Task: estimate the r2SCAN result for the (001) facet of tetragonal ordered CdSe0.5S0.5 (I-42d).
Answer: surface energy 0.54 J/m^2

Task: estimate the r2SCAN+rVV10 result for the (001) surface of Nb4Pb3Te (P4/nmm).
Answer: surface energy 0.30 J/m^2

Q: What does r2SCAN give for the (001) facet of monoclinic La2AlI3 (P2_1/c)?
A: The surface energy is 0.03 J/m^2.

Q: What does r2SCAN give for the (11-20) surface of IrBO3 (P63/m)?
A: The surface energy is 1.57 J/m^2.

Task: estimate the r2SCAN+rVV10 result for the (10-17) facet of rhombohedral SnBiAsS (R3m).
Answer: surface energy 0.48 J/m^2

Q: What does r2SCAN give for the (031) facet of orthorhombic Nb3C (Pmmn)?
A: The surface energy is 2.52 J/m^2.

Q: What does r2SCAN give for the (110) facet of tetragonal Sc3Pd2Au4 (I4/mmm)?
A: The surface energy is 1.21 J/m^2.

Q: What does r2SCAN give for the (10-10) surface of SrSn3O4 (P-62c)?
A: The surface energy is 0.41 J/m^2.

Q: What does r2SCAN give for the (12-32) surface of La3Cu3BiSb3 (R3c) (remark: may be polar)?
A: The surface energy is 1.01 J/m^2.

Task: estimate the r2SCAN result for the (112) surface of CaNiO3 (Cmcm) (no spin).
Answer: surface energy 1.72 J/m^2

Q: What does r2SCAN give for the (001) surface of K6Ca4Mn10Sn3Sb7 (P4mm)?
A: The surface energy is 0.13 J/m^2.

Q: What does r2SCAN give for the (110) facet of tetragonal ordered AgIn0.5Ga0.5Te2 (I-4)?
A: The surface energy is 0.28 J/m^2.

Q: What does r2SCAN+rVV10 give for the (221) facet of cubic Nb3Ag (Pm-3n)?
A: The surface energy is 2.47 J/m^2.

Task: estimate the r2SCAN result for the (01-12) facet of rhombohedral Sc5Ti3N8 (R-3m).
Answer: surface energy 1.42 J/m^2

Task: estimate the r2SCAN result for the (101) facet of orthorhombic MnFeNi2B3 (Pnma).
Answer: surface energy 2.50 J/m^2

Task: estimate the r2SCAN result for the (112) facet of CuAu-ordered Ga0.5Al0.5N (P-4m2).
Answer: surface energy 2.28 J/m^2

Task: estimate the r2SCAN+rVV10 result for the (201) facet of cubic PbSe2 (Pa-3).
Answer: surface energy 0.35 J/m^2

Task: estimate the r2SCAN result for the (111) facet of tetragonal Mo4ReSi3 (I4/mcm).
Answer: surface energy 2.54 J/m^2

Task: estimate the PBEsol result for the (100) facet of orthorhombic Y4BS3 (Cmmm).
Answer: surface energy 0.88 J/m^2

Q: What does r2SCAN+rVV10 give for the (001) facet of tetragonal ordered Cd0.5Zn0.5Cl2 (P-42m)?
A: The surface energy is 0.10 J/m^2.

Q: What does r2SCAN give for the (331) facet of cubic Li2PtAl (F-43m)?
A: The surface energy is 1.05 J/m^2.

Task: estimate the r2SCAN result for the (010) facet of orthorhombic LiCu2VO4 (Pmn2_1).
Answer: surface energy 0.49 J/m^2

Task: estimate the r2SCAN result for the (105) facet of tetragonal Ta2VRe2 (I4mm).
Answer: surface energy 3.27 J/m^2

Q: What does r2SCAN+rVV10 give for the (10-13) facet of hexagonal Sc2OS (P6_3/mmc)?
A: The surface energy is 1.28 J/m^2.